r2SCAN molecular dynamics gives one impact of a neutral 25 eV Ar atom on bare Si(100)-p(2×2) surface with asymmetric dimers (incident along the normal, on a line that passes 1.31 Å from Si 0.7 Å below the top and 0.90 Å from Si 1.4 Å below the top, slab at 0 K) (remark: one trajectory, not a mean) a maximum penetration depth of Ar below the topmost surface atom (negative if above it) of 1.31 Å, a projectile–Si distance of closest approach of 1.71 Å and a maximum recoil energy Er,max of Si slab atoms of 8.99 eV.

RPBE molecular dynamics predicts that one impact of a neutral 14 eV Ar atom on (0001) face of graphite (60° off-normal incidence, aimed along a line 1.38 Å from one top-layer C atom and 1.31 Å from another, substrate temperature 0 K) (remark: not checked against measurements; the slab relaxed to another structure in this functional; one trajectory, not a mean) has a maximum penetration depth of Ar below the topmost surface atom (negative if above it) of -1.92 Å and a greatest recoil energy of any of the slab's atoms of 0.63 eV.